DFT results

Calculations on Li₂Sn₅ [P4/mbm] (r2SCAN structure) with r2SCAN + Boltzmann transport with a constant mean free path (remark: not checked against measurements) yield an orbital contribution to the transverse MR ratio (3-axis avg., B·λ = 100 T·nm) of 7.5 %, an orbital contribution to the transverse MR ratio (3-axis avg., B·λ = 1000 T·nm) of 110 %, an ordinary (orbital) longitudinal magnetoresistance averaged over three axes at a field–mean-free-path product of 100 T nm of 3.7 % and an ordinary (orbital) longitudinal magnetoresistance averaged over three axes at a field–mean-free-path product of 1000 T nm of 46 %.